r²SCAN+rVV10 run on HBr/a-SiO₂ (2.1 OSiMe3 nm⁻², 2.1 OH nm⁻²), coverage 0.69 per nm², intact (remark: one small patch, and a learned potential made the glass; the surface is metastable, as it has a lower form) finished: shortest hydrogen bond (Br-H···O, from the adsorbate's H to the acceptor) = 1.82 Å, largest change in Br-H bond length on adsorption = 0.031 Å
r²SCAN+rVV10 run on HNO₃/hydroxylated α-Al₂O₃(0001), bridging OH density 15.3 nm⁻², coverage 0.73 per nm², intact finished: shortest hydrogen bond (O-H···O, from the adsorbate's H to the acceptor) = 1.30 Å, largest change in O-H bond length on adsorption = 0.159 Å, largest change in N-O bond length on adsorption = -0.086 Å